Computed values

At the r²SCAN on HSE06 geometries level, a substitutional Sc impurity at the Hf site adjacent to a substitutional Mg impurity at the Hf site in monoclinic HfO2 [#14] (charge 0, spin 1/2, about C1 symmetry, nucleus: O with 2 Hf at 2.01 to 2.09 Å and 1 Sc at 2.10 Å, 2.56 Å from the atom with the most spin) (remark: in a test radical the isotropic part was over 25% off the all-electron value) shows an isotropic ¹⁷O hyperfine coupling a of -15.7 MHz and an axial ¹⁷O hyperfine coupling b (A∥ = a + 2b) of -12.4 MHz.
At the HSE06 level, a substitutional Nb impurity at the Zr site adjacent to a substitutional C impurity at the O site in monoclinic ZrO2 (charge -2, spin 1/2, on the O site with 4 Zr at a mean 2.21 Å, about C1 symmetry, nucleus: O with 2 Zr at 2.05 to 2.12 Å and 1 Nb at 2.10 Å, 2.1 Å from the atom with the most spin) shows an isotropic ¹⁷O hyperfine coupling a of 3.87 MHz, an axial ¹⁷O hyperfine coupling b (A∥ = a + 2b) of -2.56 MHz, a quadrupole coupling eQVzz/h of ¹⁷O of -1.55 MHz, a field-gradient asymmetry η of 0.67, a net spin on the atom (in its Voronoi cell) of 0.035 electrons and a net s spin on the atom (in its PAW sphere) of -0.001 electrons.
At the DD-PBE0 on HSE06 geometries level, interstitial Ta in alpha-Al2O3 [R-3c] (charge 0, spin 1/2, about C1 symmetry, nucleus: O with 3 Al at 1.83 to 1.93 Å and 1 Ta at 2.16 Å, 2.16 Å from the atom with the most spin) shows an isotropic ¹⁷O hyperfine coupling a of -1.51 MHz, an axial ¹⁷O hyperfine coupling b (A∥ = a + 2b) of -4.60 MHz, a quadrupole coupling eQVzz/h of ¹⁷O of -1.83 MHz and a net spin on the atom (in its Voronoi cell) of 0.050 electrons.